DFT results

| Crystal | System | Theory | Remark | Result |
|---|---|---|---|---|
| gaseous Nb(NtBu)Cl2 | name: (tert-butylimido)dichloroniobium | ωB97M-V//ωB97X-D3(BJ) | not checked against measurements; a ground state's spin is unsure | adiabatic electron affinity (AEA) 1.70 eV; first VDE of the corresponding monoanion 1.97 eV |
| bare Cu(111) | reaction Ru(tmm)(CO)3 → Ru(tmm)(CO)2* + CO* (Ru(tmm)(CO)3 = tricarbonyl(trimethylenemethane)ruthenium) at a full inhibitor layer of trichloro(propyl)silane (bound by Si(nPr)Cl3 → SiC3H7Cl2* + Cl*; 2.0 per nm²), less one molecule per cell,, 1.48 nm² cell | rev-vdW-DF2//r²SCAN+rVV10 | not checked against measurements; a higher saddle may lie on the way; the inhibitors move aside, over an unknown barrier | transition-state energy relative to the separated reactants -0.14 eV; ETS − EIS, with the adsorbed state as initial state (IS) 0.43 eV; TS energy on the inhibited surface relative to that on the uninhibited surface, each at its best site -0.07 eV |
| the aqueous cleavage of the Si-N bond of Si(OH)2-NH in the ring Si(OH)2NH(SiH2NH) (a cluster model of silicon nitride) by HF with H3O⁺ | 3 further explicit waters, etchant at 1 mol/L, its parts already together, associative path | r²SCAN-D4/SMD//B3LYP-D4 | this method missed its lab check; in ωB97M-V/SMD it lies below a neighboring minimum, so is no barrier from that side | ΔG(separated reactants → TS1) for Si-F formation with 2 H transfers at 25 °C -9.4 kJ/mol |
| the gas-phase dissociative ionization e⁻ + InMe2(CH2SiMe3) → InMe2 + CH2SiMe3⁺ (rearranged) + 2 e⁻ | - | PBE0-D3(BJ)//ωB97X-D3(BJ) | not checked against measurements | thermochemical threshold at 0 K 9.05 eV |
| m-ZrO2 | As-on-Zr substitution, direction-averaged, q = -1, n_def = 1e20 cm⁻³, carrier-phonon scattering not included | HSE06 (partly with r²SCAN force constants) + T-matrix and Boltzmann transport | the same calculation in r2SCAN missed its lab check on dopants that give free carriers; the defect's scattering is probably a little low; the host's anharmonic force constants fit less well than usual | phonon thermal conductivity at 300 K with mean free paths limited to 20 nm by boundary scattering 4.72 W m⁻¹ K⁻¹; phonon thermal conductivity at 300 K with mean free paths limited to 100 nm by boundary scattering 6.93 W m⁻¹ K⁻¹; phonon thermal conductivity at 300 K with mean free paths limited to 1000 nm by boundary scattering 9.25 W m⁻¹ K⁻¹ |
| single Pb atom on freestanding 1H-MoS2 monolayer with an S divacancy formed by removing the top and bottom S atoms of one column | initial adsorption site, periodic layer of 79 atoms per supercell | r²SCAN+rVV10 | - | highest occupied molecular orbital (HOMO) energy with respect to the vacuum on the atom's side of the sheet -5.25 eV; bottom empty electronic level, measured from the vacuum level on the side where the atom sits -4.66 eV |
| Si3H8(ads) → SiH3SiH2SiH2(ads) + H(ads) on TiSi(210) (Si termination, b < c < a setting) | - | harmonic transition-state theory on r²SCAN+rVV10//rev-vdW-DF2 | the same calculation in rev-vdW-DF2 missed its lab check on barriers; it probably has a faster way to split | common logarithm of the reaction probability per molecule striking the surface from the gas at 300 °C 0.0 |
| clean Si(001)-2×1 | band of the Si-C stretch of CH3 bonded to Si (mixed with the wag of SiH2 bonded to C and Ge; one mode per cell) at the reacting site after the step SiH3CH3(g) → SiH2CH3* + H* (at neighbouring atoms of two dimers in one row (bare Ge and bare Ge)), 2.4 nm² cell | r²SCAN+rVV10 | not checked against measurements; this method's intensities are noisy on Si and Ge, and weak ones by twofold or more; the product may have lower forms | IR band intensity per simulation cell (electric field along the surface normal) 3.4 km/mol |
| interstitial Cu in amorphous AlN | +1 charge state, Fermi level at the middle of the gap, averaged over supercells using the most stable site in each | DFT-r2SCAN | not checked against measurements; a learned potential made the glass | incorporation energy with respect to bulk Cu 1.09 eV; formation energy with μ_Cu set to the energy of an isolated Cu atom -2.80 eV |
| hydroxylated α-cristobalite SiO2(101) (single silanols, 4.9 OH/nm²) | surface O atom (bonded to H and Si, and to Hf of the adsorbate; level with the adsorbate-free surface's top heavy atom) beside the adsorbed product of the step O-H* + Hf(OMe)4 → O-Hf(OMe)3* + MeOH, θ = 0.61 nm⁻² | r²SCAN on r²SCAN+rVV10 geometries | the product may have lower forms | atoms-in-molecules (AIM) charge on O in the ground state -1.45 e; final-state partial charge on O from Bader analysis, including the charge of the core hole -0.87 e |
| solid Co(C13H14) (C13H14 has SMILES c1c[cH-]c(CCCc2ccc[cH-]2)c1) | molecular crystal, space group Pc, 2 formula units per primitive cell | r²SCAN-D4//rev-vdW-DF2 | the same calculation in rev-vdW-DF2 missed its lab check on differences between like compounds | energy of sublimation in the static-lattice approximation 94.2 kJ/mol; heat of sublimation at 298 K (approximated as static energy − 2RT) 89.2 kJ/mol; van der Waals (D4) contribution to the static-lattice sublimation energy 58.8 kJ/mol |
| H abstraction from adsorbed cyclo[CH2CH2CH2CH2CH] giving adsorbed cyclo[CH2CH2CH2CHCH] and adsorbed H on Si-terminated C54-TiSi2(111) | - | rev-vdW-DF2 | this method missed its lab check | activation energy (Ea) relative to the adsorbed reactant state 1.22 eV |